Calculated properties

Mo3Si [Pm-3n], O trapped at a vacancy of Si, O next to 4 Mo, one Mo atom moved from its own site to a site of Si; r²SCAN; energy quantum of the softest of the three localised oxygen vibrations with the host held fixed: 51 meV; second-lowest of the three local vibrational mode energies of O (host atoms fixed): 60 meV; energy of the highest of the three local vibrational modes of O in a frozen host lattice: 69 meV
SiH2Cl2/PtSi(011), Si-terminated, axes b < a < c; rev-vdW-DF2; ΔZPE of adsorption: 0.01 eV; Bader net charge Q_ads: -0.04 e; ΔWF on adsorption, 1.58 nm² per adsorbate: -0.16 eV; wavenumber of the stiffest harmonic adsorbate mode: 2210 cm-1
SiMe3(OMe) adsorbed on amorphous SiO2 with 4.1 F per nm², non-dissociative adsorption, θ = 0.69 nm⁻²; r2SCAN+rVV10 (remark: one small patch, and a learned potential made the glass; the surface is metastable, as it has a lower form); shortest nonbonded O···Si distance between adsorbate O and surface Si: 2.95 Å; maximum adsorption-induced Si–O bond length change: 0.021 Å; maximum adsorption-induced C–O bond length change: 0.012 Å
Ni(tmeda)Cl adsorbed on Ni/Si-terminated NiSi(111), tmeda: tetramethylethylenediamine; r2SCAN+rVV10//rev-vdW-DF2 (remark: the same calculation in rev-vdW-DF2 missed its lab check); formation energy (reference states: Ni(s), CH4(g), NH3(g), HCl(g), H2(g)): 2.61 eV
iridium [Fm-3m], free-standing 1.09 nm thick (110) film, slab of 8 atomic layers, ordered N adlayer (9.5 atoms/nm²) on the top surface, 300 K, transport along [001]; PBEsol on rescaled r2SCAN geometries (remark: not checked against measurements; for the clean film: a lower magnetic state may have been missed; for the clean film: functionals differ widely on its moments); G_bal/G_bal,clean along the same crystal direction: 0.733
amorphous Ga-Zn oxide (Ga:Zn = 1:1), O atom (bonded to 2 Ga and 1 Zn; 3.09 Å from the defect) at an O vacancy (charge 0; the missing O was bonded to 2 Ga and 1 Zn; nearest metals Zn at 1.6 Å, Ga at 1.6 Å, Ga at 2.7 Å, Zn at 3.7 Å and Ga at 3.7 Å); HSE06 on r2SCAN geometries (remark: such values missed their lab check; a learned potential made the glass); ¹⁷O quadrupolar coupling constant C_Q: 4.28 MHz
diamond cubic silicon [Fd-3m], substitutional gold dopant (Au_Si), ground-state configuration in each charge state; r²SCAN (remark: the spin is unsure); lowest eigenvalue of the elastic dipole tensor in charge state -1, with the Fermi level at the VBM (positive for lattice expansion): -7.7 eV; middle of the three eigenvalues of the elastic dipole P, charge state q = -1, Fermi level pinned at the VBM, P > 0 for expansion: 5.7 eV; highest elastic dipole principal value for the defect with charge -1, Fermi level at the top of the valence band (expansion positive): 5.7 eV
wurtzite GaN with B on 8.33% of the cation sites, (0001) film at +3% biaxial strain, one quasi-random Ga44B4N48 cell, lowest unconstrained path found for polarization reversal in 48 formula units; r2SCAN+rVV10; saddle-point volume per cation site: 22.81 Å3; axial ratio c/a at the transition state: 1.579; calculated bandgap (at the transition state): 2.14 eV
c-C(CH2CH3)CHCH(O)CHCH/Ru(10-11); r2SCAN+rVV10//rev-vdW-DF2 (remark: the same calculation in rev-vdW-DF2 missed its lab check); formation energy (gas-phase references: CH4, H2O, H2): 5.35 eV
the gas-phase dissociation Sb(SiMe3) → Sb + SiMe3; PBE0-D3(BJ)//ωB97X-D3(BJ) (remark: not checked against measurements); BDE at 0 K: 2.34 eV
Si(OEt)4 adsorbed on hydroxylated monoclinic HfO2(-111), with 2.3 terminal OH and 2.3 bridging OH per nm², non-dissociative adsorption, θ = 0.76 nm⁻²; ωB97M-V//r2SCAN+rVV10 (remark: not checked against measurements); Ead (negative values indicate attraction to the surface): -2.75 eV
Al(CH3)2I* → Al(CH3)I* + CH3* on Al-terminated γ-TiAl(110); harmonic transition-state theory on rev-vdW-DF2 (remark: this method missed its lab check on barriers; a reactant or product has no intact minimum); base-10 logarithm of the per-site reverse rate constant in s⁻¹ at 300 °C and unit coverages: 11.5